Calculated properties

With DFT-r2SCAN, we obtain for Ga at a Σ = 13 (431)[-111] symmetric tilt GB in body-centred cubic Mo (solute on the roomiest Mo site, 1.01 nm² of boundary per solute atom) (remark: this method missed its lab check) a ΔE_seg (bulk Mo substitutional reference, negative = exothermic segregation) of -0.09 eV.